Simulation summary

At the PET-OMAD-S (machine-learned potential) level, A15 Nb3Ga shows a formation energy of -0.2 eV per atom.

According to optB88-vdW, Zr2Ta2C2PN (P4/mmm) (3 + 3 superlattice) has a density of states within about 0.4 eV of the Fermi level of 0.370 states/eV per atom.

At the DFT (PBEsol) level, Cd4S2TeSe (Pm) (superlattice with a 1 + 1 repeat) shows a mean distance from Se to its 4 nearest neighbours of 2.627 Å and a mean distance from Te to its 4 nearest neighbours of 2.764 Å.

According to PET-OMat-S (machine-learned potential), Cu2MnSnSe2S2 (P-42_1m) (superlattice with a 2 + 2 repeat) has a volume of 22 Å³ per atom.

According to r2SCAN meta-GGA, PtNiGe2 (Pmc2_1) has a density of states within about 0.4 eV of the Fermi level of 0.296 states/eV per atom.

At the HSEsol level, a sheet of CoBr2 (two layers, parallel, Br over a deeper Br) (remark: doubtful: the run may have ended in a false, metastable or unconverged electronic or spin state) shows an electron affinity of 4.1 eV.

According to DFT (PBE), Y2MnNiCo2 (Pmma) (superlattice with a 1 + 1 repeat) has a density of states within about 0.4 eV of the Fermi level of 1.056 states/eV per atom, a spin polarisation near the Fermi level of -15.48 % and a largest spin moment on one atom of 2.366 μB.

At the SCAN level, a 2D slab of SbNbC2 (180°-twisted bilayer, Sb-on-Sb stacking) (remark: doubtful) shows an electron affinity of 5.6 eV.

At the PET-MAD-S 1.6 (machine-learned potential) level, CdMgZn2S4 (P-42m) shows a bulk modulus of 67 GPa.

According to r2SCAN meta-GGA, LaYH2O4 (P-1) (superlattice with a 2 + 2 repeat) has a hole mass (harmonic mean over directions) of 2.453 m_e.

According to DFT (PBEsol), ZrAlFe4 (F-43m) (superlattice with a 1 + 1 repeat) has a volume of 13 Å³ per atom.

At the PBE+D3 level, ordered Zn0.5Cd0.5Se (P3m1) (remark: doubtful: it includes the strain energy of another functional's geometry) shows a formation energy of -0.6 eV per atom.